| crystal | space group | case | expt. | method | result |
|---|---|---|---|---|---|
| Na$_{4}$PtOS$_{2}$ | No. 55 | - | - | r²SCAN | enthalpy of formation -1.17 eV per atom |
| Mg$_{5}$Mn$_{2}$Fe$_{3}$H$_{20}$ | No. 146 | - | - | r²SCAN | total magnetic moment per atom 0.17 μ_B/atom |
| Fe$_{5}$Pd$_{3}$ | No. 12 | (0 0 1) surface plane | - | r²SCAN | surface energy σ 1.67 J m⁻² |
| NaY$_{2}$I$_{2}$Cl | No. 139 | - | - | r²SCAN+rVV10 | volume per atom 30.8 Å³ per atom |
| Mg7Zn2As2Te6 | P-4m2 | - | - | r²SCAN+rVV10 | shear modulus 19 GPa; Young's modulus of elasticity 50 GPa |
| Zn$_{2}$Ge$_{3}$O$_{8}$ | No. 147 | - | Zn2Ge3O8 (ordered spinel, P4332): density 5.72 g/cm³ (X-ray density) | r²SCAN | volumetric mass density 6.28 g cm⁻³; energy relative to competing phases 40 meV per atom; cohesion energy 4.61 eV per atom |
| Fe3Al2Si4 | Cmcm | (011) surface, no spin | - | r²SCAN | vacuum work function 4.46 eV |
| Ba$_{2}$HfS$_{5}$ | No. 3 | - | - | r²SCAN | volumetric mass density 4.63 g cm⁻³; energy relative to competing phases 56 meV per atom; cohesion energy 5.06 eV per atom |